Calculated properties

Q: What does GW (G0W0@HSE06) give for orthorhombic BaSI (space group Immm, orthorhombic)?
A: The theoretical energy band gap is 4.35 eV.